Calculated properties

crystal, space group, case, method, remark, result
ordered Sn0.5Ge0.5Te0.25Se0.75, "Cm, #8", -, SevenNet-l3i5 (machine-learned potential), -, volume 27 Å³/atom
Be2PN3, Cmc21, "As substituting for N (next to 3 Be and 1 P), 1 in 18", mBEEF, doubtful: it includes the strain energy of another functional's geometry, substitution energy 6.8 eV
Sc4ZnS2, P21/m, "N substituting for S, 1 in 8", r2SCAN+D3(BJ)-ATM, doubtful: it includes the strain energy of another functional's geometry, substitution energy 0.4 eV
NbSe4, "C2/c, #15", -, r²SCAN, -, lattice constant a 8.423 Å; lattice constant b 8.424 Å; lattice constant c 6.448 Å
h-YInO3, -, "titanium on the indium site, 1 in 6", PBEsol, -, substitution energy -3.4 eV
SrCoZnP, P4/nmm, "(101) surface, 3.5 Å film", HSE06, -, net magnetic moment 0.4 μB/atom
CaRhN, P4/mmm, "(110) surface, 5.0 Å film", r²SCAN, -, work function 3.5 eV
ordered Sc0.5Al0.5N, "P3m1, #156", "germanium on the aluminum site (site 1 of 2), 1 in 8", r2SCAN+rVV10, doubtful: it includes the strain energy of another functional's geometry, substitution energy 4.2 eV